| Crystal | Symmetry | Case | Theory | Remark | Result |
|---|---|---|---|---|---|
| LiBaAl3N4(2-11) surface | P-1 | - | r2SCAN+rVV10 | - | surface energy 1.33 J/m² |
| Zn6GaHfTiO4N5 | Cc | - | hybrid DFT (HSE06) | - | calculated band gap 3.02 eV |
| Ac2CoSi | R3m | - | optB86b-vdW | - | barrier to sliding 2.18 meV/Å²; barrier to sliding, at the harder gap if there are two 2.18 meV/Å² |
| AgBiS2(101) surface | P4/mmm | - | r2SCAN+rVV10 | perhaps lowered by a distortion | surface energy 0.45 J/m² |
| Bi2O2(SO4) | C2/c | (001)-oriented surface | DFT (r2SCAN) | - | surface energy 0.44 J/m² |
| AlTeI | Pnma | - | r2SCAN+rVV10 | - | volume 35.5 Å³ per atom |
| KTiO(OH)3 | P213 | (110) surface | DFT (r2SCAN) | - | ionization energy 6.17 eV |
| Mo6N7 | Fm-3m | - | DFT (r2SCAN) | - | bulk modulus 344 GPa |
| Li4Ca2Cu6As4S13(101) surface | I-42m | - | DFT (r2SCAN) | may be polar | surface energy 0.43 J/m² |
| La3AlO6 | Pnma | - | hybrid DFT (HSE06) | - | formation energy -3.42 eV per atom |
| LiVO3 | R-3 | neutral O-site vacancy (v_O), O-rich | r2SCAN+U | - | formation energy 3.08 eV |
| LaIr4Sn3Sb9 | R3 | - | r2SCAN+rVV10 | - | density 9.65 g/cm³; cohesive energy 4.64 eV/atom |
| ordered Hg0.5Cd0.5Te0.25Se0.75 | C2 | - | r2SCANh | - | magnetic moment 0.00 μB per atom |
| Sr3In8SiI32 | C2/m | - | hybrid DFT (HSE06) | - | calculated band gap 2.07 eV |
| KIr2B2(001) surface | I4/mmm | - | DFT (r2SCAN) | - | work function 1.22 eV |
| Ba23HgSb8(BO3)8(11-22) surface | P3m1 | - | DFT (r2SCAN) | may be polar | surface energy 0.65 J/m² |
| Nb3Ir2SnO(311) surface | Fd-3m | - | DFT (r2SCAN) | - | surface energy 1.88 J/m² |
| MgZnAl2O5 | P3m1 | - | DFT (r2SCAN) | - | density 4.33 g/cm³; energy above competing phases 103 meV/atom; cohesive energy 5.54 eV/atom |
| FeCo2Ge4(001) surface | C2/m | - | DFT (r2SCAN) | - | surface energy 1.34 J/m² |
| Ba7Ta6O21 | C2/m | - | DFT (r2SCAN) | - | shear modulus 51 GPa; Young's modulus 135 GPa |
| CsBa14GdNi16O32 | Pm | - | r2SCAN+U | - | calculated band gap 1.08 eV |
| K3WS4 | Pnma | - | DFT (r2SCAN) | - | density 3.08 g/cm³; energy above competing phases -11 meV/atom; cohesive energy 3.96 eV/atom |
| orthorhombic SrPbO3 | - | ion: O, by: vacancy, directions: 1 | a search for hops corrected in HSE06 (with a learned potential, which alone relaxed some or all structures) | - | migration barrier for O by vacancies along the easiest path, by HSE06 0.41 eV |
| B2AsP | P-4m2 | - | DD-RSH-CAM with spin-orbit coupling | - | calculated excess of the least direct gap over the band gap by DD-RSH-CAM 0.09 eV |
| Na3Ge3SbSi2O14 | P321 | - | hybrid DFT (HSE06) | - | calculated least direct gap 4.50 eV; calculated band gap with spin-orbit coupling 4.24 eV |
| RhCu7Al6 | R3m | - | DFT (r2SCAN) | - | magnetic moment 0.00 μB per atom |
| AlSb2 | Cmc21 | - | r2SCAN+rVV10 | - | bulk modulus 34 GPa |
| ZnGeO3 ilmenite | - | - | DFT (r2SCAN) | - | volume 9.9 Å³ per atom |
| LaYAl4 | F-43m | - | DFT (r2SCAN) | - | density 4.35 g/cm³; energy above competing phases 28 meV/atom; cohesive energy 4.27 eV/atom; states at Fermi level 0.81 per eV per atom |
| CsTbTeI2 | Pnma | - | hybrid DFT (HSE06) | 4f levels left out | calculated band gap 2.76 eV |
| Cu2MoO5 | C2/m | - | hybrid DFT (HSE06) | - | volume 13.8 Å³ per atom |
| ZrPtGa | P-62c | - | DFT (r2SCAN) | - | volume 17.6 Å³ per atom |